Simulation summary

When MoS2 with 4 layers stacked AbA, CaC, AcA, CaC from the bottom up (anion positions in capital letters, lowest atomic plane first) is calculated with r2SCAN+rVV10, the a (fixed at the monolayer value) is 3.171 angstrom.

We ran rev-vdW-DF2 on solid In(acac)(Me)2 (P-1 phase, molecular solid, 2 formula units in each primitive cell) (remark: this method missed its lab check on differences between like compounds; probably too high, as the crystal has no thermal expansion or disorder) and found that its entropy of sublimation at 298 K and 1 bar is 222 J/(mol K).

When an O atom (neighbours Zn at 1.86 Å (which has 3 O), Ga at 1.87 Å (4 O), Ga at 1.97 Å (4 O); 2.21 Å from the defect) at an O vacancy (charge +2; the missing O was bonded to 1 Ga and 3 Zn; nearest metals Ga at 2.1 Å, Zn at 2.2 Å, Zn at 2.4 Å, Zn at 3.1 Å and Zn at 3.1 Å) in amorphous Ga-Zn-O with Ga:Zn = 1:2 is calculated with r2SCAN ΔSCF (remark: not checked against measurements; a learned potential made the glass; without the cell's charged background, about 0.2 eV higher per unit of positive charge), the O 1s core-level binding energy shift relative to the O average in the defect-free film is 0.61 eV.

We ran LAK on r2SCAN geometries on an O atom (bonded to 1 In, 1 Ga and 1 Zn at 1.86 to 2.16 Å) in amorphous In-Ga-Zn oxide (In:Ga:Zn = 3:2:1) (defect-free, quenched sample 1) (remark: such values missed their lab check; a learned potential made the glass; the sign means little, as η is near 1) and found that its ¹⁷O quadrupolar coupling constant C_Q is 3.23 MHz.

We ran r2SCAN ΔSCF on r2SCAN+rVV10 geometries on an O atom (in C2HO3Ru; bonded to H and Ru; accepting an H bond from O) of the adsorbed product of the step O-Ru(C5H5)(CO)2* + H2O → O-Ru(OH)(CO)2* + CpH (earlier: RuCpEt(CO)2 binds at O-H and loses Et as C2H6) on silanol-terminated SiO2 (α-cristobalite, (101) face) with 4.9 single ≡Si–OH sites per nm² (adsorbed at an areal density of 0.61/nm²) (remark: not checked against measurements; the product may have lower forms) and found that its O 1s XPS peak shift in binding energy, referenced to O with 2 bonded H neighbours in H2O vapour is -2.18 eV, its O 1s binding-energy shift excluding final-state relaxation, relative to O coordinated to 2 H in gaseous H2O is 0.80 eV and its electronic relaxation part of the oxygen 1s XPS shift, referenced to O attached to 2 H in H2O vapour is -2.98 eV.

When the surface reaction cyclo[CH(SiCl2)CHCHCHCH]* → cyclo[CH(SiCl)CHCHCHCH]* + Cl* on a C54-TiSi2(111) surface terminated by Si is calculated with r2SCAN+rVV10//rev-vdW-DF2 (remark: the same calculation in rev-vdW-DF2 missed its lab check), the activation barrier relative to the adsorbed reactant is 0.21 eV.

We ran LAK + Boltzmann transport with a constant mean free path on LaRu2Si2 [I4/mmm, No. 139] (r2SCAN-relaxed structure) (remark: the same calculation in r2SCAN missed its lab check; so anisotropic that a polycrystal's value can lie far from the mean) and found that its low-field ordinary Hall constant at 295 K for a field applied along the a direction (positive if hole-like) is 2.53 ×10⁻¹⁰ m³/C, its low-field ordinary Hall coefficient R_H at 295 K for B ∥ c is 2.44 ×10⁻¹⁰ m³/C and its orientationally averaged weak-field ordinary Hall coefficient at 295 K is 2.50 ×10⁻¹⁰ m³/C.

We ran r2SCAN+rVV10//rev-vdW-DF2 on the reaction Mo(OH)Cl4* → MoOCl4* + H* on Mo(110) (remark: the same calculation in rev-vdW-DF2 missed its lab check; further bonds break past the saddle) and found that its activation barrier relative to the adsorbed reactant is 0.94 eV.

When the gas-phase dissociative electron attachment e⁻ + InMe3(py) → InMe2(py) + CH3⁻ (py: pyridine) is calculated with PBE0-D3(BJ)//ωB97X-D3(BJ) (remark: not checked against measurements), the thermodynamic threshold energy at 0 K is 2.78 eV.

We ran HSE06 on r2SCAN geometries on a Ga atom (bonded to 4 O; 3.61 Å from the defect) at an O vacancy (charge +2; the missing O was bonded to 3 In and 1 Ga; nearest metals Ga at 2.1 Å, In at 2.3 Å, In at 2.6 Å, In at 2.6 Å and Ga at 3.3 Å) in low-density a-InGaZnO4 model with ρ = 5.53 g·cm⁻³ (remark: such values missed their lab check; a learned potential made the glass; includes a lasting rearrangement of the glass; the sign means little, as η is near 1) and found that its gallium-71 quadrupolar coupling C_Q is -29.2 MHz.

We ran r2SCAN+rVV10 on the reaction Si-N + NH3 → Si-NH2 + H-N of one molecule with one Si-N bond in hydrogenated amorphous silicon nitride (a-SiN:H, 20 at.% H, Si44N62H26 supercell) (single typical site: bond length 1.75 Å, Si under attack with 4 N neighbors, departing N with 3 Si neighbors and angles to the bond of 116° and 125°) (remark: barely checked against measurements; the glass is a bond-switching model; probably about 0.2 eV too low, to judge by coupled cluster on molecules; the attacked bond doesn't fully break) and found that its relative TS energy ΔE_TS (w.r.t. the gas-phase reactant and guest-free glass) is 2.86 eV and its activation energy E_a from the lowest-energy pre-reaction state at the bond is 3.11 eV.

We ran ωB97X-D3(BJ) on gaseous Ti(OiPr)4 (name: tetraisopropoxotitanium (TTIP)) and found that its net Hirshfeld charge on the Ti atom is 0.60 e, its least positive Hirshfeld charge on one isopropoxo ligand is -0.16 e and its most positive Hirshfeld charge on one isopropoxo ligand is -0.15 e.

We ran ωB97M-V//r2SCAN+rVV10 on (cyclopentadienyl)tris(dimethylamido)hafnium adsorbed on a full inhibitor layer of butylphosphonic acid (bound by BuPO3H2 + OH* → PC4H10O3* + H2O; 3.3 per nm²) on amorphous HfO2 surface bearing 6.7 OH groups per nm² (surface cell area 1.19 nm²) (remark: not checked against measurements; one patch of a glass that a learned potential made) and found that its molecular adsorption energy (negative if bound) is -0.98 eV.

When gaseous Zn(nacnac)2 (nacnac: N,N'-dimethyl-2,4-pentanediiminato) is calculated with PBE0-D3(BJ), the dipole moment is 0.00 D, the HOMO eigenvalue is -5.04 eV, the calculated H-L gap is 4.67 eV, the vibrational zero-point energy is 1016.4 kJ mol⁻¹, the S⦵(298 K) is 662 J/(mol K) and the strongest infrared absorption peak, harmonic wavenumber is 1555 cm⁻¹.

When one Ni atom on substrate-free graphene with a hexagonal six-atom vacancy whose 6 undercoordinated edge atoms are exchanged for N (where the atom settles on the sheet) is calculated with r2SCAN+rVV10, the q_Bader(Ni) is 0.82 e and the r_min(Ni–N) is 1.96 angstrom.

When wurtzite GaN with Zn on 12.5% of the cation sites and Ti on 12.5% of the cation sites (stress-free, one quasi-random Ga36Zn6Ti6N48 cell) is calculated with r²SCAN (remark: not checked against measurements), the thickness-extensional coupling factor squared, k_t² is 2.1 %.